Simulation summary

crystal  theory  remark  unrelaxed separation energy per unit area [J/m2]  monolayer–substrate separation [Å]  contact work function [eV]  change in E_vac after adding the 2D layer [eV]
monolayer Sb2Te3 on Sc(0001)  r2SCAN+rVV10  the sheet didn't stay whole  4.06  2.13  3.82  0.633
monolayer Sb2Te3 on IrTe2  r2SCAN+rVV10  -  0.344  3.29  5.01  -0.333
monolayer WSi2N4 on a TiSe2 electrode  r2SCAN+rVV10  -  0.299  3.38  5.45  -0.301